DFT results

When interstitial iridium diffusion in orthorhombic Ni2Si (Pnma, no. 62) (b is the shortest and c the longest lattice vector) is calculated with r²SCAN, the Bader charge of Ir in the lowest-energy configuration is -1.54 e, the Ir magnetic moment in the lowest-energy configuration is 0 Bohr magnetons, the ground-state relaxation volume is 22.4 Å^3, the closest Ir-Si contact in the lowest-energy structure is 2.36 Å and the closest Ir-Ni contact in the lowest-energy structure is 2.65 Å.